Calculated properties

## LaSbSe [Imm2]
r2SCAN+rVV10 results
first-neighbor distance r(Sb–Sb): 2.96 angstrom
nearest-neighbour bond length d(La–Se): 3.06 angstrom

## ScZrAs<sub>2</sub> [I4<sub>1</sub>/amd]
r2SCAN meta-GGA results
average interband ε₂ between 800 and 2500 nm: 13

## PdHfSe<sub>2</sub> [P2<sub>1</sub>/c]
r2SCAN+rVV10 results
E<sub>hull</sub>: 170 meV atom⁻¹
cohesive energy (E<sub>coh</sub>): 5.15 eV/atom
volumetric mass density: 7.93 g/cm3
formation energy with SOC: -1.014 eV/atom

## MgPaPuO<sub>6</sub> [P-31c]
r2SCAN+U results
ΔH<sub>f</sub>: -3.33 eV/atom

## K<sub>2</sub>AmP<sub>4</sub>O<sub>12</sub> [I-4]
r2SCAN meta-GGA results
ΔE to next VB (same spin): 0.03 eV

## Ca<sub>2</sub>Mg<sub>2</sub>Zn [R-3m]
r2SCAN meta-GGA results
real part of the dielectric constant at a wavelength of 633 nm: -11
absorptive part ε<sub>2</sub> of the complex permittivity for 633 nm light: 9.2

## NbNi<sub>6</sub>Ga [P-6m2]
r2SCAN meta-GGA results
n(Nb 4d) per atom summed over filled states: 4.4
centroid of the occupied Nb 4d PDOS (E<sub>F</sub> = 0): -3.39 eV
n(Ni 3d) per atom summed over filled states: 8.8
centroid of the occupied Ni 3d PDOS (E<sub>F</sub> = 0): -2.08 eV
n(Ga 4s) per atom summed over filled states: 1.2
centroid of the occupied Ga 4s PDOS (E<sub>F</sub> = 0): -7.84 eV

## TiFe<sub>4</sub>Si<sub>2</sub> [P4<sub>2</sub>/mnm]
r2SCAN meta-GGA results
computed band-gap energy: 0.00 eV